Computed values

Within HSE06 on r2SCAN geometries, an O atom (bonded to 1 In, 1 Ga and 1 Zn; to 1 In, 1 Ga and 2 Zn without the defect; 2.38 Å from the defect) at an O vacancy (charge +2; the missing O was bonded to 2 In and 2 Zn; nearest metals Zn at 2.2 Å, In at 2.3 Å, In at 2.4 Å, Zn at 2.5 Å and Zn at 3.4 Å) in a-InGaZnO4 (remark: such values missed their lab check; a learned potential made the glass) is found to have a quadrupole coupling C_Q of ¹⁷O of 5.57 MHz.
Within RPBE on rescaled PBEsol geometries, the [001]-oriented step edge on the (110) face of copper (Cu) in Fm-3m, No. 225 (one atomic layer in height, derived from (320) without reconstruction, steps separated by terraces of width 6.3 Å) (remark: rough, as it depends on the slab's thickness; such dipoles came out smaller than the few measured ones) is found to have a step dipole moment per period (positive if it lowers the work function) of 0.032 D.
An I atom (in H2HfI2N; bonded to Hf; one of 2 alike) of the adsorbed product of the step O-HfI3* + NH3 → O-HfI2(NH2)* + HI (earlier: HfI4 binds at O-H and loses I as HI) on α-cristobalite SiO2(101) with 4.9 single silanols per nm² (coverage 0.61 per nm²) was studied in r2SCAN ΔSCF on r2SCAN+rVV10 geometries (remark: its lab check passed, but had no case like this; the product may have lower forms), where its core-level I 3d5/2 binding energy (from the vacuum level of the adsorbate-free surface, calibrated to one measured line) equals 625.29 eV.
Within r2SCAN+rVV10, Pca2₁ ZrO2 with 3.12% Ca on cation sites, compensated by vacancies on 1.56% of O sites ((001) film, +1% epitaxial strain, one Zr31CaO63 SQS supercell) is found to have a density of 5.823 g/cm³ and an effective polar phonon frequency of 292 cm-1.